| Formula | Space group | System | Functional | Remark | Result |
|---|---|---|---|---|---|
| GaInO₄Zn | R3m | Hf_Zn, modeled as ordered, q = +2 defects at 1E20/cm³, no phonon scattering by electrons or holes | r2SCAN + T-matrix and Boltzmann transport | this method missed its lab check on dopants that give free carriers; the defect's scattering is probably a little low; the real, disordered material conducts heat much less well | mean phonon relaxation rate due to defect scattering at 0.5 THz 0.027 ns⁻¹; mean phonon relaxation rate due to defect scattering at 1 THz 0.50 ns⁻¹; mean phonon relaxation rate due to defect scattering at 1.5 THz 3.4 ns⁻¹; mean phonon relaxation rate due to defect scattering at 2 THz 20 ns⁻¹; mean phonon relaxation rate due to defect scattering at 3 THz 66 ns⁻¹; mean phonon relaxation rate due to defect scattering at 4 THz 54 ns⁻¹ |
| amorphous SiO₂ with 4.1 OH/nm² | - | reaction [C2HN3]H* + RuO4 → [C2HN3]ORuO2(OH)* at a full inhibitor layer of 1,2,4-triazole (bound by triazole + OH* → C2H2N3* + H2O; 3.4 per nm²), 1.45 nm² supercell, gas pressure 10 Pa | transition-state theory on r2SCAN+rVV10 | not checked against measurements; one patch of a glass that a learned potential made; the slab has a lower form; with estimated vibrations | Arrhenius activation energy at 250 °C, relative to the adsorbed state 1.09 eV; log₁₀ of the Arrhenius prefactor for the surface reaction starting from the adsorbed state, in s⁻¹, at 250 °C 11.7; log10 of the rate constant from the adsorbed state in s⁻¹ at 250 °C 1.2; log10 kr (reverse reaction, kr in s⁻¹) at 250 °C -8.7; log10 of the fraction of impinging molecules that react at 250 °C -10.1 |
| a 5-layer stack of WSe2 in AbA BcB AbA CaC AbA stacking | - | sites lettered from the bottom, anions in capitals | LDA | not checked against measurements | interplanar spacing across the van der Waals gap between layers 1 and 2 from the bottom 3.078 Å; interplanar spacing across the van der Waals gap between layers 2 and 3 from the bottom 3.085 Å; interplanar spacing across the van der Waals gap between layers 3 and 4 from the bottom 3.088 Å; interplanar spacing across the van der Waals gap between layers 4 and 5 from the bottom 3.081 Å |
| amorphous ternary oxide containing gallium and zinc in a mole ratio of 1 to 1 | - | O atom (bonded to 2 Ga and 1 Zn; 3.05 Å from the defect) at an O vacancy (charge +2; the missing O was bonded to 1 Ga and 2 Zn; nearest metals Ga at 1.8 Å, Zn at 2.1 Å, Zn at 2.2 Å, Ga at 3.2 Å and Zn at 3.5 Å) | HSE06 on r2SCAN geometries | such values missed their lab check; a learned potential made the glass | nuclear quadrupole coupling constant C_Q of ¹⁷O 5.50 MHz |
| zincblende AlAs | F4̄3m | H_As, charge-neutral defect, H relaxed from the lattice site to an interstitial-like position next to a vacancy | r2SCAN | - | H–Al distance for the 2 nearest Al atoms among the neighbors of H and of its initial site 1.82 Å; longitudinal force constant between H and each of the 2 nearest Al atoms neighboring it or its starting site 1.6 eV/Å²; H–Al distance (3rd to 4th nearest Al among the neighbors of H and of its initial site) 3.23 Å; radial force constant for the 3rd to 4th shortest H–Al contacts (counting Al atoms neighbouring H or its unrelaxed site) 0.1 eV/Å²; H–As distance for the 4 nearest As atoms among the neighbors of H and of its initial site 3.24 Å; longitudinal force constant between H and each of the 4 nearest As atoms neighboring it or its starting site 0.8 eV/Å² |
| Ni2Si | Pnma | interstitial F | r2SCAN + defect scattering theory | not checked against measurements | average residual resistivity per at.% over crystal directions, dilute limit 23.7 μΩ cm per at.%; specific residual resistivity along the a axis (dilute limit) 22.5 μΩ cm per at.%; specific residual resistivity along the b axis (dilute limit) 21.7 μΩ cm per at.%; Δρ0,c per at.% in the dilute limit 26.9 μΩ cm per at.% |
| ZB AsGa | - | (Va_Ga + N_As) complex, charge -1, spin 1, about Cs symmetry, nucleus: As with 3 Ga at 2.44 to 2.47 Å, 3.61 Å from the atom with the most spin | PBEsol on HSE06 geometries | - | eQV_zz/h at the ⁷⁵As nucleus 26.4 MHz; Voronoi spin population of the atom 0.150 electrons |
| monoclinic HfO₂ | - | Rh_Hf, overall spin moment 1 μB when the defect charge is 0, 0 μB when it is -1 | DD-r2SCAN | the host also self-traps holes; from an extrapolated curve; such barriers missed their lab check, and real ones can be far lower | classical hole-capture energy barrier from the crossing of the configuration-coordinate curves, initial charge -1 0.66 eV |
| PSG with a cation fraction P/(P + Si) of 1/9 (model Si₃₂P₄O₇₄) | - | one He atom, transition state at the bottleneck of one cell, in a ring of 9 Si, 1 P and 10 O atoms, centered 2.14 Å from the nearest atom of the unperturbed glass, shortest contact He–O 2.33 Å | r2SCAN+rVV10 | the glass is a bond-switching model | net atomic charge on He (Bader) -0.02 e; maximum host-atom displacement 0.21 Å; distortion energy of the glass matrix 0.05 eV |
| second transition state in the aqueous cleavage of the Si-C bond of Si(OSiH3)(OH)2-CH3 (a cluster model of a low-k organosilicate) by HF2⁻ | - | 3 further explicit waters, etchant at 1 mol/L, associative path; at this point: Si-C breaks and H transfer | ωB97M-V/SMD//B3LYP-D4 | - | Si-C Wiberg bond order (bond to the leaving group) 0.42; IAO-derived charge of the silicon center 1.88 e; leaving C atom charge (IAO) -0.88 e |
| isolated O⁰–Hf⁰ atom pair | - | lowest electronic state found, relative to the separated-atom limit | scalar-relativistic MP2 | not checked against measurements | energy relative to the separated atoms at R = 0.5 Å 840.0 eV; energy relative to the separated atoms at R = 0.6 Å 456.8 eV; energy relative to the separated atoms at R = 0.7 Å 251.6 eV |
| 4-atom Al cluster on the TiN(111) surface terminated with a monolayer of O substituting for the next N layer | - | before reaction with the surface | r2SCAN+rVV10 | this method missed its lab check; a larger cell may hold a lower, longer shape; an idealized termination | energy of the heaped or upright form less the flat-lying form -0.44 eV |
| HfO₄Si | I4₁/amd | Va_Si, charge 0, spin 1, about C1 symmetry, nucleus: O with 2 Hf at 1.97 Å, 2.38 Å from the atom with the most spin | r2SCAN on HSE06 geometries | a lower, rearranged state exists; the state is in doubt; in a test radical the isotropic part was over 25% off the all-electron value | ¹⁷O isotropic hyperfine coupling constant -12.4 MHz; A_dip(¹⁷O) (A∥ = A_iso + 2A_dip) -6.27 MHz |
| In-Ga-Zn oxide (amorphous, 1:1:2 metal atomic ratio) | - | O atom (bonded to 2 In and 1 Zn; 3.17 Å from the defect) at an O vacancy (charge 0; the missing O was bonded to 1 Ga and 2 Zn; nearest metals Ga at 1.5 Å, Zn at 1.6 Å, Zn at 1.7 Å, Zn at 3.2 Å and Ga at 3.3 Å) | HSE06 on r2SCAN geometries | such values missed their lab check; a learned potential made the glass | nuclear quadrupole coupling constant C_Q of ¹⁷O 3.12 MHz |
| PtSi | Pnma | randomly placed interstitial O atoms, 3.0 per 100 lattice sites | PBEsol | the perfect host distorts too; many defects may have changed form on relaxing | typical nearest-neighbour O–O separation 5.20 Å; typical separation of O from its nearest Pt neighbour 2.14 Å; typical separation of O from its nearest Si neighbour 1.67 Å; typical nearest-neighbour Pt–Pt separation 2.85 Å; typical separation of Pt from its nearest Si neighbour 2.40 Å; typical nearest-neighbour Si–Si separation 2.82 Å |
| mono-H-terminated Si(111), one H per top-layer Si | - | etch step (*Si)SiHF2 + HF(g) + H2O(g) → *SiH + H2O(g) + SiHF3(g) (HF breaking the last Si-Si back bond, with H2O as the proton's relay), 1.15 nm² supercell | r2SCAN+rVV10 | not checked against measurements | total adsorption energy of both molecules before reaction, negative if bound -0.85 eV; ΔE_rxn (separated reactants → separated products) -1.45 eV; ΔE from separated reactants to adsorbed products, prior to desorption -1.78 eV; energy required to desorb both product molecules into the gas phase 0.34 eV |